First-principles data

| Crystal | Symmetry | Functional | Lowest zone-centre optic mode frequency (negative when imaginary) [1/cm] |
|---|---|---|---|
| orthorhombic AsClFe | Pmn21, #31 | PBEsol | 122.0 |
| Li2AgIn | Fm-3m | LDA | 104.2 |